{"formula": "Zr2MoO4(PO4)2", "sg": "Pbcn", "xc": "r2SCAN shifted to the HSE06 gap", "refractive index at long wavelengths": 1.77, "electronic permittivity": 3.12, "refractive index at 589 nm": 1.80, "birefringence at long wavelengths": 0.013, "birefringence at 589 nm": 0.016, "Abbe number": 32}
{"formula": "LiCoTiSe3", "sg": "P21/m", "xc": "r²SCAN", "mean Bader charge (Li) [e]": 0.90, "mean Bader charge (Co) [e]": 0.48, "mean Bader charge (Ti) [e]": 1.67, "mean Bader charge (Se) [e]": -1.02}
{"formula": "Hf2Te", "sg": "C2/m", "xc": "r²SCAN", "shear modulus [GPa]": 42.0, "Young's modulus [GPa]": 108, "Poisson ratio": 0.29, "density [g/cm³]": 11.2, "hydrostatic bulk modulus [GPa]": 85.1, "universal anisotropy index": 0.89}
{"formula": "tetragonal AuZrHf", "sg": "I4mm, #107", "xc": "r²SCAN", "unscreened plasma energy of free electrons [eV]": 3.62, "least unscreened plasma energy over polarisations [eV]": 3.18, "lowest plasmon [eV]": 13.48, "sunlight absorbed by an opaque piece [%]": 43, "daylight through a 10 nm film [%]": 20, "width of hyperbolic range [eV]": 0.00}
{"formula": "tetragonal CuPt2Nb", "sg": "I4/mmm, #139", "xc": "r²SCAN", "mean Bader basin volume (Nb) [Å³]": 12.1, "mean Bader basin volume (Pt) [Å³]": 18.0, "mean Bader basin volume (Cu) [Å³]": 11.2}
{"formula": "RaReO4", "sg": "I41/a", "xc": "r²SCAN", "field gradient Vzz (Ra) [×10²¹ V/m²]": -8.57, "field gradient's asymmetry (Ra)": 0.02, "field gradient Vzz (Re) [×10²¹ V/m²]": 8.34, "field gradient's asymmetry (Re)": 0.02, "quadrupole coupling size (Re) [MHz]": 391, "highest NQR line (Re) [MHz]": 117}
{"formula": "monoclinic NiMoB2", "sg": "P2_1/m, #11", "xc": "r²SCAN", "mean Bader charge (Mo) [e]": 1.00, "mean Bader charge (Ni) [e]": -0.13, "mean Bader charge (B) [e]": -0.43}
{"formula": "triclinic C16H20CuN14", "sg": "P-1, #2", "xc": "r2SCAN+rVV10", "electrons per atom (filled shells, Cu 3d)": 9.3, "band centre from the valence band top (filled shells, Cu 3d) [eV]": -2.25, "electrons per atom (filled shells, C 2p)": 2.5, "band centre from the valence band top (filled shells, C 2p) [eV]": -5.75, "electrons per atom (filled shells, N 2p)": 3.8, "band centre from the valence band top (filled shells, N 2p) [eV]": -4.48}